Simulation summary

[transition-state theory on RPBE with PBEsol's prefactor] a single Bi adatom at an A step (with a square microfacet) of Pd(111) (remark: the same calculation in r2SCAN+rVV10 missed its lab check on barriers; the slab's magnetism may be an artefact; only a scale, as the barrier is under 3 kT): Γ_hop per path on the terrace at 100 °C = 9.8e+10 s⁻¹, Γ_hop per path on the terrace at 250 °C = 2.1e+11 s⁻¹, Γ_hop per path on the terrace at 400 °C = 3.3e+11 s⁻¹
[RPBE//r2SCAN+rVV10] bare diamond(100) with symmetric dimers (2×1), etch step XeF2(g) → F (on 1 C) + XeF (on 1 C) (XeF2 breaking its Xe-F bond), 1.01 nm² cell (remark: not checked against measurements; its electronic state is in doubt; r2SCAN+rVV10's magnetism here may be an artefact): pre-reaction adsorption energy (negative = favorable) = 0.21 eV, energy of reaction (infinitely separated reactants to product) = -1.61 eV
[HSE06] monoclinic HfO2 (space group P2_1/c, #14), tungsten at the hafnium position neighboring tin at the hafnium position (W_Hf–Sn_Hf), charge -1, spin 1/2, about C1 symmetry, nucleus: W with 7 O at 2.03 to 2.18 Å, part of the defect and with the most spin (remark: transition-metal guests' couplings missed their lab check; this charge is never the stable one; may be spin-contaminated; much of the isotropic part may be the PAW potential's error; the PAW potential made test molecules' isotropic parts too large; the orbital term is left out, and may be large; the isotropic part lacks core polarization; in a test radical the isotropic part was over 25% off the all-electron value): ¹⁸³W hyperfine tensor principal value of smallest magnitude = -303 MHz, intermediate-magnitude principal value of A(¹⁸³W) = -343 MHz, tungsten-183 hyperfine interaction tensor eigenvalue of greatest magnitude = -378 MHz
[PBEsol on HSE06 geometries] Hf1 O4 Zr1 (space group Pc, #7), hydrogen at an interstitial site neighboring aluminum at the hafnium position (H_i–Al_Hf), polar orthorhombic phase, Hf and Zr in alternate (001) planes, charge +1, spin 1/2, about C1 symmetry, nucleus: Hf with 7 O at 2.08 to 2.22 Å, 2.13 Å from the atom with the most spin (remark: a lower, rearranged state exists; the isotropic part lacks core polarization): isotropic hyperfine coupling constant of ¹⁷⁷Hf = -18.7 MHz, dipolar ¹⁷⁷Hf hyperfine coupling constant T (A∥ = a_iso + 2T) = -0.49 MHz
[r2SCAN ΔSCF on r2SCAN+rVV10 geometries] pristine platinum (111) substrate, F atom (bonded to Pt of the surface; one of 2 alike) of reacted NF3 (split into FN (on Pt) and 2 × F (on Pt)), coverage 0.94 per nm² (remark: not checked against measurements; other products may be lower): ΔBE(F 1s) vs. F bonded to N in NF3(g) (adsorbate-free surface work function Φ added) = -7.68 eV, F 1s BE shift, initial-state part (adsorbate-free surface WF added, reference: F bonded to N in gas-phase NF3) = -3.44 eV, electronic relaxation part of the work-function-corrected fluorine 1s XPS shift vs. F attached to N in NF3 vapour (Φ of the adsorbate-free surface added) = -4.24 eV
[ωB97M-V/SMD//B3LYP-D4 with 12 explicit outer waters plus a DLPNO-CCSD(T) correction found without them] complexation reaction [Ag(NO3)(H2O)3] + NO3⁻ → [Ag(NO3)2(H2O)2]⁻ + H2O in water, ligand, in any protonation state: nitrate (remark: the same calculation in ωB97M-V/SMD missed its lab check; the method's mean absolute error on like measurements is 2.3 log units): log10 K_assoc at T = 25 °C = -1.2
[rev-vdW-DF2] pristine Mo(110) slab, band of the Si-C stretch of CH3 bonded to Si (one mode per cell) at the reacting site before the step Cl* + SiMe3* → SiMe3Cl (earlier: SiMe3Cl dissociates at its bond to Cl), 1.1 nm² cell (remark: such values missed their lab check in r2SCAN+rVV10): harmonic frequency = 643 1/cm
[r²SCAN] Al2 Au1 (space group Fm-3m, #225), fluorite-type structure, in shear on (111) along [11-2], other stresses relaxed (remark: this method missed its lab check; in r2SCAN an instability sets in before the peak): ideal shear strength τ_max (first peak of true stress vs. strain) = 9.91 GPa, theoretical shear strength normalised by the shear modulus = 0.294
[r2SCAN ΔSCF on r2SCAN+rVV10 geometries] bare, unpassivated (110) InAs, S atom (in SH; bonded to H, and to In of the surface) of the adsorbed product of the step H2S → SH* + H* (H2S dissociates at a bond to H), coverage 0.64 per nm² (remark: its lab check passed, but had no case like this; the product may have lower forms): S 2p3/2 BE (vs. E_vac of the adsorbate-free surface, one-point calibration to experiment) = 166.01 eV
[r2SCAN+rVV10] α-cristobalite SiO2(101) with 4.9 single silanols per nm², loss peak (mostly the O-H stretch of weakly hydrogen-bonded OH bonded to Si) in the infrared difference spectrum (after less before, reacting groups only, field normal to the surface, 20 cm-1 line width) of the step O-SiMe3* + ZrCp(NMe2)3 → O-Zr(C5H5)(NMe2)2* + SiMe3(NMe2) (earlier: SiMe3(NMe2) binds at O-H and loses NMe2 as HNMe2), 1.6 nm² cell (remark: not checked against measurements; the product may have lower forms): magnitude of the negative IR difference peak per cell, as the intensity of one line of equal height = 17 km/mol
[LAK on r2SCAN geometries] amorphous oxide with a metal composition of In:Ga:Zn = 1:1:4, H atom (of a hydroxyl; nearest O at 0.995 and 1.67 Å; its O has Zn at 2.03 Å (which has 4 O), Zn at 2.12 Å (5 O), In at 2.14 Å (5 O)) at interstitial H (charge +1; as a hydroxyl; nearest metals Zn at 2.4 Å, Zn at 2.4 Å, Zn at 2.4 Å, Zn at 2.6 Å and In at 2.7 Å) (remark: such values missed their lab check, which had only other elements; a learned potential made the glass; includes a lasting rearrangement of the glass): ²H quadrupole coupling constant C_Q = 0.199 MHz, quadrupolar asymmetry parameter ηQ = 0.05
[r²SCAN] amorphous In-Zn oxide (In:Zn = 1:2), O atom (bonded to 3 In and 1 Zn at 2.00 to 2.20 Å), defect-free, quenched sample 4 (remark: such values missed their lab check; a learned potential made the glass; the sign means little, as η is near 1): C_Q(¹⁷O) = 2.05 MHz, quadrupolar asymmetry parameter ηQ = 0.95